DFT results

According to PBEsol, harmonic, TlAgI2 (I4/mcm, no. 140) (element: Tl) has a frequency of the lowest optical phonon at the zone's centre by PBEsol (negative if imaginary) of 20 cm⁻¹, a highest phonon at Γ without the LO shift by PBEsol of 137 cm⁻¹, a lowest phonon among the waves that double the cell (negative if imaginary) by PBEsol of 19 cm⁻¹, a most imaginary phonon (negative, or 0 if there is none) by PBEsol of 0 cm⁻¹, a top of the phonon spectrum by PBEsol of 137 cm⁻¹ and a mean phonon frequency by PBEsol of 61 cm⁻¹.

At the PBEsol, harmonic level, CsTlI4 (I-4, no. 82) (element: Cs) shows a frequency of the lowest optical phonon at the zone's centre by PBEsol (negative if imaginary) of 15 cm⁻¹, a highest phonon at Γ without the LO shift by PBEsol of 147 cm⁻¹, a lowest phonon among the waves that double the cell (negative if imaginary) by PBEsol of 4 cm⁻¹, a most imaginary phonon (negative, or 0 if there is none) by PBEsol of 0 cm⁻¹, a top of the phonon spectrum by PBEsol of 153 cm⁻¹ and a mean phonon frequency by PBEsol of 56 cm⁻¹.

According to PBEsol, harmonic, cubic cesium hexaiodozirconate (element: Cs) has a frequency of the lowest optical phonon at the zone's centre by PBEsol (negative if imaginary) of 13 cm⁻¹, a highest phonon at Γ without the LO shift by PBEsol of 180 cm⁻¹, a lowest phonon among the waves that double the cell (negative if imaginary) by PBEsol of 15 cm⁻¹, a most imaginary phonon (negative, or 0 if there is none) by PBEsol of 0 cm⁻¹, a top of the phonon spectrum by PBEsol of 207 cm⁻¹ and a mean phonon frequency by PBEsol of 68 cm⁻¹.

At the PBEsol, harmonic level, SrHgSbH (P3m1, no. 156) (element: Sr) shows a frequency of the lowest optical phonon at the zone's centre by PBEsol (negative if imaginary) of 89 cm⁻¹, a highest phonon at Γ without the LO shift by PBEsol of 1167 cm⁻¹, a lowest phonon among the waves that double the cell (negative if imaginary) by PBEsol of 21 cm⁻¹, a most imaginary phonon (negative, or 0 if there is none) by PBEsol of 0 cm⁻¹, a top of the phonon spectrum by PBEsol of 1242 cm⁻¹ and a mean phonon frequency by PBEsol of 259 cm⁻¹.

According to PBEsol, harmonic, KInI2 (R-3m) (element: K) has a frequency of the lowest optical phonon at the zone's centre by PBEsol (negative if imaginary) of 49 cm⁻¹, a highest phonon at Γ without the LO shift by PBEsol of 112 cm⁻¹, a lowest phonon among the waves that double the cell (negative if imaginary) by PBEsol of 20 cm⁻¹, a most imaginary phonon (negative, or 0 if there is none) by PBEsol of 0 cm⁻¹, a top of the phonon spectrum by PBEsol of 133 cm⁻¹ and a mean phonon frequency by PBEsol of 62 cm⁻¹.

At the PBEsol, harmonic level, KAgTe (P4/nmm, no. 129) (element: Ag) shows a frequency of the lowest optical phonon at the zone's centre by PBEsol (negative if imaginary) of 16 cm⁻¹, a highest phonon at Γ without the LO shift by PBEsol of 134 cm⁻¹, a lowest phonon among the waves that double the cell (negative if imaginary) by PBEsol of -11 cm⁻¹, a most imaginary phonon (negative, or 0 if there is none) by PBEsol of -11 cm⁻¹ and a top of the phonon spectrum by PBEsol of 144 cm⁻¹.